Calculated properties

cubic NiAl in Pm-3m, No. 221, freestanding NW (wire axis ∥ [100], D = 1.29 nm), longitudinal transport at 300 K, one 32-atom Al$_{16}$Ni$_{16}$ unit per period / PBEsol on rescaled r2SCAN geometries (remark: not checked against measurements) / ballistic conductance (Fermi level shifted by -0.2 eV) 16.9 G₀ / ballistic conductance (Fermi level shifted by -0.1 eV) 16.6 G₀ / ballistic conductance (Fermi level shifted by +0.1 eV) 13.7 G₀ / ballistic conductance (Fermi level shifted by +0.2 eV) 13.3 G₀
amorphous oxide of Ga and Zn in the atomic ratio 5:1, O atom (bonded to 3 Ga; 3.98 Å from the defect) at interstitial H (charge +1; as a hydroxyl; nearest metals Ga at 2.3 Å, Ga at 2.4 Å, Zn at 2.4 Å, Ga at 2.7 Å and Ga at 2.8 Å) / DFT-r2SCAN (remark: not checked against measurements; a learned potential made the glass; without the cell's charged background, about 0.2 eV higher per unit of positive charge; with the core hole its sign may differ) / initial-state O 1s binding-energy shift (relative to its element's mean in the defect-free film) 0.09 eV / initial-state O 1s binding-energy shift (relative to the same atom without the defect) -0.18 eV
amorphous In$_2$O$_3$, O atom (bonded to 4 In at 2.08 to 2.41 Å), pristine, quenched model 1 / DFT-r2SCAN (remark: such values missed their lab check; a learned potential made the glass) / quadrupole coupling C_Q of ¹⁷O 1.66 MHz / field-gradient asymmetry η 0.41
diamond cubic Si in Fd-3m, interstitial Ca, charge +1, spin 1/2, about C3v symmetry, nucleus: Si with 4 Si at 2.35 to 2.36 Å, 4.56 Å from the atom with the most spin, mean of 3 alike / r2SCAN on HSE06 geometries (remark: probably depends on the cell's size; the isotropic part lacks core polarization) / isotropic ²⁹Si hyperfine coupling a -31.5 MHz / axial ²⁹Si hyperfine coupling b (A∥ = a + 2b) 0.18 MHz
Ir(PF$_3$)$_3$(ads) on IrAl(110) with Al/Ir termination / rev-vdW-DF2 (remark: this method missed its lab check) / formation energy (against Ir(s), HF(g), PH3(g) and H2(g)) -7.59 eV
gaseous tetrakis(tert-butoxo)hafnium (Hf(OtBu)4), C atom (bonded to O and 3 C; one of 4 alike), isolated molecule / r2SCAN+rVV10 / bond length C-O 1.41 Å / bond length C-C 1.53 Å
gas-phase reaction TiCp2Cl2 + H2O → TiCpCl2(OH) + CpH / transition-state theory on r2SCAN-D4//PBE0-D3(BJ) (remark: not checked against measurements; the barrier from the reactants' complex may be much higher) / log10 of the rate per molecule in s⁻¹ under 100 Pa of the co-reactant (200 °C) -5.0 / log10 of the rate per molecule in s⁻¹ under 100 Pa of the co-reactant (300 °C) -3.6 / log10 of the rate per molecule in s⁻¹ under 100 Pa of the co-reactant (400 °C) -2.6
oxygen vacancy near the a-Al$_2$O$_3$/a-InGaZnO$_4$ interface, 1.5 Å into the amorphous InGaZnO4 from interface 1, total charge +2, reaction: H in the O vacancy + H on a nearby anion → the vacancy + H2 / DFT-r2SCAN (remark: one path at one site in one model; not checked against measurements) / forward barrier 1.33 eV
the reaction SiH3SiHSiH3* → SiH3SiH* + SiH3* on Si-terminated C54-TiSi2(111) / harmonic transition-state theory on RPBE//rev-vdW-DF2 (remark: the saddle has no imaginary mode on a rigid slab) / log10 of the forward rate constant in s⁻¹ (200 °C) 5.6 / log10 of the forward rate constant in s⁻¹ (300 °C) 6.4 / log10 of the forward rate constant in s⁻¹ (400 °C) 7.0 / log10 of the backward rate constant in s⁻¹ (300 °C, per site at unit coverages) 5.4
hydroxylated m-ZrO$_2$(-111) with 4.5 × 10¹⁴ bridging OH/cm², reaction O-H* + MoO2Cl2 → O-MoO2Cl* + HCl at a full inhibitor layer of trimethoxy(propyl)silane (bound by Si(nPr)(OMe)3 + H* → SiC5H13O2* + CH4O; 2.3 per nm²), less one molecule per cell,, simulation cell cross-section 1.33 nm² / HSE06-D3(BJ)//r2SCAN+rVV10 (remark: not checked against measurements; an unconfirmed saddle) / transition-state energy (relative to the separated reactants) -2.10 eV / activation barrier (from the adsorbed state) 0.59 eV / shift of the transition-state energy by the inhibitor (inhibited less uninhibited surface, each at its best site) 0.23 eV
F-terminated m-ZrO$_2$(-111) (18.0 F nm⁻²), reaction Zr* + 4 F* + 2 H(Me2amd)(g) → Zr vacancy + ZrF2(Me2amd)2(g) + 2 HF(g) (Me2amd = N,N'-dimethylacetamidinate) at a top Zr atom (originally bonded to already come out onto the surface, 6.4 Å from its site, and has 6 F), with surface reconstruction, 1.33 nm² surface cell / r2SCAN+rVV10 (remark: this method missed its lab check on which materials etch; the surface has many rebuilt forms, and lower ones may exist; the surface is metastable, as it has a lower form) / overall reaction energy per atom removed 3.36 eV
amorphous In-Ga-Zn oxide (In:Ga:Zn = 3:1:1), O atom (bonded to 3 In and 1 Ga; 3.73 Å from the defect) at an O vacancy holding one H (charge -1; as H on metal; the missing O was bonded to 2 In and 2 Zn; nearest metals Ga at 1.6 Å, In at 1.6 Å, Zn at 2.1 Å, Ga at 3.2 Å and Zn at 3.4 Å) / DFT-r2SCAN (remark: such values missed their lab check; a learned potential made the glass; it may ionize in a larger cell; metals trap two of the electrons, and in HSE06 such forms are almost never as stable as charge +1) / quadrupole coupling C_Q of ¹⁷O 3.40 MHz / field-gradient asymmetry η 0.15
clean copper (111) surface, reaction HfCp(NMe2)3 → Hf(C5H5)(NMe2)2* + NMe2* (HfCp(NMe2)3 = (cyclopentadienyl)tris(dimethylamido)hafnium) at a full inhibitor layer of butylphosphonic acid (bound by BuPO3H2 → PC4H10O3* + ½ H2; 5.4 per nm²), 1.48 nm² periodic slab, gas held at 10 Pa / transition-state theory on r2SCAN+rVV10 (remark: not checked against measurements; a surface atom is drawn up, over an unknown barrier; from a constrained structure, not a true saddle; its electronic state is in doubt; the final products' energy is unknown; the inhibitors move aside, over an unknown barrier; with estimated vibrations) / log10 of the net rate per site in s⁻¹, ignoring competing reactions (150 °C) -45.1 / log10 of the net rate per site in s⁻¹, ignoring competing reactions (250 °C) -37.5 / log10 of the net rate per site in s⁻¹, ignoring competing reactions (350 °C) -32.4
amorphous Ta$_2$O$_5$ surface at a coverage of 4.7 OH per nm², N atom (in C6H18N3Ti; bonded to 2 C and Ti; accepting an H bond from O; one of 3 alike) of the adsorbed product of the step O-H* + Ti(NMe2)4 → O-Ti(NMe2)3* + HNMe2, θ = 0.79 nm⁻² / r2SCAN on r2SCAN+rVV10 geometries (remark: one small patch, and a learned potential made the glass; the surface is metastable, as it has a lower form; the product may have lower forms) / Bader charge of N (ground state) -1.25 e / Bader charge of N (with the core hole, counting its charge) -1.20 e / adsorbate's gain of Bader electrons with the core hole (which overstates the charge transfer) 0.18 / range of the initial-state N 1s shifts over the like atoms (highest less lowest) 0.37 eV
splitting of chemisorbed SiBrCH3 into adsorbed SiCH3 and a bromine adatom on Si-terminated TaSi2(10-12) / RPBE//rev-vdW-DF2 / activation barrier from the adsorbed reactant 0.33 eV
methylated a-SiO$_2$ (SiOCH model) with 2.8 Si-CH$_3$ and 1.4 OH per nm², reaction [C2H3O2]* + Ru(tmm)(CO)3 → [C2H3O2]Ru(tmm)(CO)2* + CO (Ru(tmm)(CO)3 = tricarbonyl(trimethylenemethane)ruthenium) at a full inhibitor layer of acetic acid (bound by AcOH + OH* → C2H3O2* + H2O; 0.7 per nm²), 1.45 nm² periodic slab, gas held at 10 Pa / transition-state theory on r2SCAN+rVV10 (remark: not checked against measurements; an unconfirmed saddle; one patch of a glass that a learned potential made; the slab may have a lower form; with estimated vibrations) / log10 of the net rate per site in s⁻¹, ignoring competing reactions (150 °C) -20.2 / log10 of the net rate per site in s⁻¹, ignoring competing reactions (250 °C) -16.4 / log10 of the net rate per site in s⁻¹, ignoring competing reactions (350 °C) -13.9
F$_2$ adsorbed on TiN(111) with a full monolayer of NH at the next N lattice sites, coverage 1.08 per nm², reacted: split into 2 × F (on Ti), 1 F-F bond opened / r2SCAN+rVV10 (remark: not checked against measurements; an idealized termination) / reactive adsorption energy from the gas (negative if exothermic) -7.26 eV
amorphous InGaZnO$_4$, In atom (with a share of the trapped electrons; neighbours O at 2.10, 2.10, 2.20, 2.29 and 2.42 Å; nearest metal Ga at 3.16 Å; 2.12 Å from the defect) at an O vacancy (charge 0; the missing O was bonded to 1 In, 1 Ga and 1 Zn; nearest metals Ga at 1.8 Å, In at 2.1 Å, Zn at 2.4 Å, Ga at 2.8 Å and Ga at 3.2 Å) / DFT-r2SCAN (remark: not checked against measurements; a learned potential made the glass; it may ionize in a larger cell; with the core hole its sign may differ) / initial-state In 1s binding-energy shift (relative to its element's mean in the defect-free film) 0.11 eV / initial-state In 1s binding-energy shift (relative to the same atom without the defect) 0.32 eV
interstitial F in the Ir(111) subsurface, 1.7 F nm⁻², minimum-energy site for 2.15 Å ≤ depth ≤ 4.3 Å / rev-vdW-DF2 (remark: this method missed its lab check on pure metals) / absorption energy (F taken from gaseous HF minus ½ H2, negative if exothermic) 6.62 eV / energy relative to F on the surface 6.41 eV
gas-phase bond fission of SnHI$_2$ yielding SnHI + I / ωB97M-V//ωB97X-D3(BJ) (remark: not checked against measurements) / bond dissociation energy at 0 K 1.29 eV
amorphous oxide of Ga and Zn in the atomic ratio 2:1, O atom (of a hydroxyl; neighbours Ga at 1.98 Å (which has 4 O), Zn at 2.04 Å (4 O), Zn at 2.05 Å (4 O); H at 0.974 Å; 0.97 Å from the defect) at an O vacancy holding two H (charge +2; as one H on metal and a hydroxyl; the missing O was bonded to 3 Ga; nearest metals Ga at 1.6 Å, Ga at 2.0 Å, Ga at 2.3 Å, Zn at 3.1 Å and Ga at 3.2 Å) / DFT-r2SCAN (remark: such values missed their lab check; a learned potential made the glass) / quadrupole coupling C_Q of ¹⁷O -5.91 MHz / field-gradient asymmetry η 0.69
NH$_2$/H-terminated AlN(10-10) (one NH$_2$ on each surface Al, one H on each surface N), band of the rock of CH3 bonded to N (mixed with the rock of CH3 bonded to C; skeletal bend at N bonded to two C and Hf; the 3rd highest in wavenumber of 3 such; one mode per cell) at the reacting site after the step N-H* + Hf(NEtMe)4 → N-Hf(NEtMe)3* + HNEtMe, supercell cross-section 0.9 nm² / r2SCAN+rVV10 (remark: noisy force constants; the product may have lower forms) / share of the named motion in the band 22 %
Al-doped polar orthorhombic ZrO$_2$ (Pca2₁) with Al on 12.5% of cation sites and charge-compensating vacancies on 3.12% of O sites, zero stress, one Zr$_{28}$Al$_4$O$_{62}$ SQS supercell, coherent switching, oxygen moving across the cation planes, Pbcm pathway / r2SCAN+rVV10 (remark: the polar phase is strongly distorted) / volume per cation site (at the transition state) 32.64 Å³ / theoretical band gap (at the transition state) 4.0 eV
tetragonal TaPd in P4/nmm, No. 129, structure optimized with r2SCAN / LAK + Boltzmann transport with a constant relaxation time (remark: the same calculation in r2SCAN missed its lab check on Hall coefficients for a constant mean free path; a component's sign depends on the scattering that is assumed; so anisotropic that a polycrystal's value can lie far from the mean) / ordinary weak-field Hall coefficient at 295 K (negative if electron-like) (field along a) 1.54 ×10⁻¹⁰ m³/C / ordinary weak-field Hall coefficient at 295 K (negative if electron-like) (field along c) 0.321 ×10⁻¹⁰ m³/C / ordinary weak-field Hall coefficient at 295 K (negative if electron-like) (averaged over directions) 1.13 ×10⁻¹⁰ m³/C